With DFT-r2SCAN, we obtain for NaMg2AlS4 in I-42m (-1.2% biaxial strain in the (100) plane) a lowest ω_opt(Γ) (< 0 if imaginary) of 114.8 1/cm, a mean electronic dielectric constant ε∞ of 3.752 and a long-wavelength index of refraction (isotropic average) of 1.937.